Task: estimate the HSE06 on r2SCAN geometries result for a Zn atom (bonded to 4 O at 1.88 to 2.00 Å) in amorphous phase of InGaZnO$_{4}$ (3 K/ps quench) (defect-free, quenched sample 8) (remark: such values missed their lab check; a learned potential made the glass).
Answer: C_Q (e²qQ/h) of ⁶⁷Zn -19.4 MHz

Q: What does r²SCAN give for a Zn atom (bonded to 4 O; 3.85 Å from the defect) at interstitial H (charge +1; as a hydroxyl; nearest metals Zn at 2.3 Å, Zn at 2.4 Å, Zn at 2.5 Å, Zn at 2.6 Å and In at 2.7 Å) in amorphous InGaZnO_x (In/Ga/Zn molar ratio 1/1/4) (remark: such values missed their lab check; a learned potential made the glass)?
A: The C_Q (e²qQ/h) of ⁶⁷Zn is -20.7 MHz and the quadrupolar asymmetry parameter η$_{Q}$ is 0.49.

Q: What does r2SCAN with semicore states give for a Zn atom (bonded to 4 O at 1.97 to 2.01 Å) in amorphous In-Zn oxide (In:Zn = 1:5) (defect-free, quenched sample 2) (remark: such values missed their lab check; a learned potential made the glass)?
A: The C_Q (e²qQ/h) of ⁶⁷Zn is -18.5 MHz.

Task: estimate the LAK on r2SCAN geometries result for a Zn atom (bonded to 4 O; 2.10 Å from the defect) at an O vacancy (charge +2; the missing O was bonded to 1 Ga and 2 Zn; nearest metals Zn at 1.9 Å, Zn at 2.1 Å, Ga at 2.6 Å, Ga at 3.1 Å and Zn at 3.2 Å) in amorphous InGaZnO_x (In/Ga/Zn molar ratio 1/1/2) (remark: such values missed their lab check; a learned potential made the glass).
Answer: C_Q (e²qQ/h) of ⁶⁷Zn -21.7 MHz

Q: What does r2SCAN with semicore states give for a Zn atom (bonded to 4 O at 1.89 to 2.08 Å) (the lower in coupling of 2 such) in amorphous In-Zn-O with In:Zn = 1:1 (defect-free, quenched sample 2) (remark: such values missed their lab check; a learned potential made the glass)?
A: The C_Q (e²qQ/h) of ⁶⁷Zn is -25.8 MHz.

Task: estimate the LAK on r2SCAN geometries result for a Zn atom (bonded to 4 O; 3.99 Å from the defect) (the lower in coupling of 2 such) at an O vacancy holding one H (charge -1; as H on metal; the missing O was bonded to 1 In and 3 Zn; nearest metals Zn at 1.5 Å, Zn at 1.7 Å, Zn at 1.8 Å, Zn at 2.6 Å and Zn at 2.9 Å) in amorphous In-Zn oxide (In:Zn = 1:3) (remark: such values missed their lab check; a learned potential made the glass; metals trap two of the electrons, and in HSE06 such forms are almost never as stable as charge +1).
Answer: C_Q (e²qQ/h) of ⁶⁷Zn -20.8 MHz